Calculated properties

Cs2CuMnF6 (I4/mmm) was studied in r2SCAN+U, where its ΔH_f equals -2.7 eV per atom.

Na2Nb3B10 (R-3m) was studied in DFT-PBE, where its ΔH_f equals -0.4 eV per atom.

K2IrO4 (I4/mmm) was studied in DFT-r2SCAN, where its ΔH_f equals -1.2 eV per atom.

Cs3Lu7Se12 (Pnnm) was studied in r2SCAN+rVV10, where its ΔH_f equals -2.1 eV per atom.

Within DFT-PBE, Be2(HSO4)2(SO4) (C2) is found to have a ΔH_f of -1.5 eV per atom.

Within r2SCAN+U, MgCo2O3 (C2/m) is found to have a ΔH_f of -1.8 eV per atom.

Within DFT-r2SCAN, NaLiZnO2 (P3m1) is found to have a ΔH_f of -1.7 eV per atom.

Mn2ZrW2I14 (C2) was studied in r2SCAN+U+rVV10, where its ΔH_f equals -0.6 eV per atom.

Within DFT-r2SCAN, VMnB (Pnma) is found to have a ΔH_f of -0.5 eV per atom.

KPdBr3 (Pnma) was studied in r2SCAN+rVV10, where its ΔH_f equals -1.0 eV per atom.

Within DFT-r2SCAN, MnRuPt8 (P4/m) is found to have a ΔH_f of -0.2 eV per atom.

Mg5Ni3Ga2 (Cmcm) (spin-paired calculation) was studied in DFT-r2SCAN, where its ΔH_f equals -0.1 eV per atom.

Within DFT-r2SCAN, tetragonal Cr2B is found to have a ΔH_f of -0.2 eV per atom.

Within r2SCAN+rVV10, Ca2AsCl (R-3m) is found to have a ΔH_f of -1.9 eV per atom.

Li5Co3O8 (R-3m) was studied in DFT-r2SCAN, where its ΔH_f equals -1.7 eV per atom.

Within DFT-r2SCAN, Yb2Al4O (P-6m2) is found to have a ΔH_f of -1.0 eV per atom.

Within r2SCAN+rVV10, BiZnO2Cl (P4mm) is found to have a ΔH_f of -1.5 eV per atom.

Within DFT-r2SCAN, Hf2Nb3Co5 (R-3m) is found to have a ΔH_f of -0.2 eV per atom.

Lu2Hf6O15 (P1) was studied in r2SCANh, where its ΔH_f equals -3.8 eV per atom.

TcO2 (P21/c) was studied in r2SCAN+rVV10, where its ΔH_f equals -1.7 eV per atom. Experimentally, TcO2 (P21/c) has a formation enthalpy of -433.3 kJ/mol (298 K).

Within DFT-HSE06, HgInAlTe4 (I-4) is found to have a ΔH_f of -0.5 eV per atom.

Within DFT-PBE, Hf7O8N4 (P-1) is found to have a ΔH_f of -2.8 eV per atom.

MnRuVO6 (P312) was studied in r2SCAN+U, where its ΔH_f equals -1.8 eV per atom.

maleevite (BaSi2B2O8) was studied in DFT-r2SCAN, where its ΔH_f equals -3.0 eV per atom.